compound & space group & functional & remark & result \\
\hline
Ga$_{2}$BaAs$_{2}$O$_{7}$ & R32 & TASK & - & direction-averaged hole mass m$_{h}$ (harmonic mean) 2.168 mₑ \\
AuBaO$_{4}$ & P$\bar{1}$ & LAK & doubtful & direction-averaged hole mass m$_{h}$ (harmonic mean) 2.451 mₑ \\
TlIrZrMg & F$\bar{4}$3m & r²SCAN+rVV10 & - & direction-averaged hole mass m$_{h}$ (harmonic mean) 0.476 mₑ \\
CuCs$_{4}$KO$_{2}$Se & P4/mmm & r²SCAN & doubtful & direction-averaged hole mass m$_{h}$ (harmonic mean) 2.224 mₑ \\
Na3La3S3Te2Se & Cm & BEEF-vdW & - & direction-averaged hole mass m$_{h}$ (harmonic mean) 0.946 mₑ \\
ordered Ba$_{0.5}$Sr$_{0.5}$In$_{2}$O$_{4}$ & Pm & r²SCAN+D3(BJ) & - & direction-averaged hole mass m$_{h}$ (harmonic mean) 1.487 mₑ \\
Sb$_{3}$GaS$_{4}$Te$_{2}$ & Cm & LDA & - & direction-averaged hole mass m$_{h}$ (harmonic mean) 0.367 mₑ \\
WLiKO$_{4}$ & I$\bar{4}$ & PBEsol & doubtful & direction-averaged hole mass m$_{h}$ (harmonic mean) 6.222 mₑ \\
ordered Ga$_{0.8}$Al$_{0.2}$P & Imm2 & r²SCAN & - & direction-averaged hole mass m$_{h}$ (harmonic mean) 0.253 mₑ \\
Ga$_{5}$NPAs$_{3}$ & Cm & HSE06 & - & direction-averaged hole mass m$_{h}$ (harmonic mean) 0.146 mₑ \\
Zn$_{2}$Pb$_{3}$Se$_{2}$Te$_{3}$ & Cm & TASK & - & direction-averaged hole mass m$_{h}$ (harmonic mean) 0.540 mₑ \\
Bi$_{3}$Cs$_{3}$Se$_{5}$S & Cm & PBEsol & doubtful & direction-averaged hole mass m$_{h}$ (harmonic mean) 1.260 mₑ \\
ordered Cd$_{0.2}$Zn$_{0.8}$Se$_{0.4}$Te$_{0.6}$ & R3m & PBEsol+U & - & direction-averaged hole mass m$_{h}$ (harmonic mean) 0.208 mₑ \\
LiYTe2 & I41/amd & r²SCAN & - & direction-averaged hole mass m$_{h}$ (harmonic mean) 0.349 mₑ \\
Ag$_{2}$Sr$_{2}$AsPO$_{8}$ & Amm2 & AM05 & - & direction-averaged hole mass m$_{h}$ (harmonic mean) 1.772 mₑ \\
Cd2HgZnS3Se & Pm & LDA & - & direction-averaged hole mass m$_{h}$ (harmonic mean) 0.182 mₑ \\
PdKCsH$_{2}$ & R3m & N12 & - & direction-averaged hole mass m$_{h}$ (harmonic mean) 2.893 mₑ \\
Ag$_{2}$ScYS$_{4}$ & Cmm2 & TASK & - & direction-averaged hole mass m$_{h}$ (harmonic mean) 0.653 mₑ \\
TlCuGeS$_{4}$ & I$\bar{4}$ & r²SCAN & - & direction-averaged hole mass m$_{h}$ (harmonic mean) 0.396 mₑ; isotropic shear modulus μ (Hill approximation) 19.49 GPa; VRH Young's modulus 50.13 GPa; C$_{11}$ 55.46 GPa; C$_{12}$ 24.49 GPa \\
Lu4N2S2Se & C2/m & r²SCAN & - & direction-averaged hole mass m$_{h}$ (harmonic mean) 0.564 mₑ \\
TiMgTeO$_{6}$ & P312 & PBEsol & doubtful & direction-averaged hole mass m$_{h}$ (harmonic mean) 2.420 mₑ \\
ZnSr$_{2}$PAs & Cmc2$_{1}$ & EV93 & - & direction-averaged hole mass m$_{h}$ (harmonic mean) 0.368 mₑ \\
ordered Cs$_{0.25}$Rb$_{0.5}$K$_{0.25}$H & P4/mmm & r²SCAN & - & direction-averaged hole mass m$_{h}$ (harmonic mean) 0.825 mₑ; highest Γ-point phonon frequency of the simulation cell 642.2 cm⁻¹ \\
HfCdAg$_{2}$Se$_{2}$Te$_{2}$ & Fmm2 & r²SCAN & - & direction-averaged hole mass m$_{h}$ (harmonic mean) 0.662 mₑ \\